formula, case, theory, remark, result
gaseous CuHF, name: fluorohydridocopper, binary-encounter-Bethe (BEB) theory on G0W0 levels//ωB97X-D3(BJ), not checked against measurements, peak total electron-impact ionization cross section 5.03 Å²; electron energy at the peak of the ionization cross section 115 eV
gaseous VMe4, name: tetramethylvanadium, binary-encounter-Bethe (BEB) theory on G0W0 levels//ωB97X-D3(BJ), not checked against measurements, peak total electron-impact ionization cross section 18.1 Å²; electron energy at the peak of the ionization cross section 72 eV
gaseous SiMe3I, name: iodotrimethylsilane, binary-encounter-Bethe (BEB) theory on Hartree-Fock orbitals with an ωB97M-V threshold, this method missed its lab check, peak total electron-impact ionization cross section 17.3 Å²
gaseous MoO(acac)2, name: bis(acetylacetonato)oxomolybdenum, binary-encounter-Bethe (BEB) theory on G0W0 levels//ωB97X-D3(BJ), not checked against measurements, peak total electron-impact ionization cross section 39.6 Å²; electron energy at the peak of the ionization cross section 79 eV
gaseous SbH2(OSiMe3), name: dihydrido(trimethylsiloxo)antimony, binary-encounter-Bethe (BEB) theory on Hartree-Fock orbitals with an ωB97M-V threshold, this method missed its lab check, peak total electron-impact ionization cross section 17.9 Å²
gaseous GaBr3(PMe3), name: tribromo(trimethylphosphine)gallium, binary-encounter-Bethe (BEB) theory on Hartree-Fock orbitals with an ωB97M-V threshold, this method missed its lab check, peak total electron-impact ionization cross section 25.9 Å²
gaseous Sn(acac), name: (acetylacetonato)tin, binary-encounter-Bethe (BEB) theory on G0W0 levels//ωB97X-D3(BJ), this method missed its lab check, peak total electron-impact ionization cross section 20.2 Å²
gaseous RhCl(OH), name: chloro(hydroxo)rhodium, binary-encounter-Bethe (BEB) theory on G0W0 levels//ωB97X-D3(BJ), not checked against measurements, peak total electron-impact ionization cross section 11.4 Å²; electron energy at the peak of the ionization cross section 78 eV
gaseous Mo(CO)5(NMe3), name: pentacarbonyl(trimethylamine)molybdenum, binary-encounter-Bethe (BEB) theory on G0W0 levels//ωB97X-D3(BJ), not checked against measurements, peak total electron-impact ionization cross section 33.0 Å²; electron energy at the peak of the ionization cross section 82 eV
gaseous La(allyl)3, name: tris(allyl)lanthanum, binary-encounter-Bethe (BEB) theory on G0W0 levels//ωB97X-D3(BJ), not checked against measurements, peak total electron-impact ionization cross section 32.1 Å²; electron energy at the peak of the ionization cross section 67 eV
gaseous InMe(SiMe3), name: methyl(trimethylsilyl)indium, binary-encounter-Bethe (BEB) theory on Hartree-Fock orbitals with an ωB97M-V threshold, this method missed its lab check, peak total electron-impact ionization cross section 19.9 Å²
gaseous AsH(OMe), name: hydrido(methoxo)arsenic, binary-encounter-Bethe (BEB) theory on G0W0 levels//ωB97X-D3(BJ), this method missed its lab check, peak total electron-impact ionization cross section 9.17 Å²